Simulation summary

We ran PBEsol on trigonal Ca2SbI (P3m1) (at the lattice parameters of Ca2BiI) and found that its mean distance to the nearest neighbour is 3.108 Å and its mean distance from the Sb site to its 6 nearest neighbours is 3.113 Å.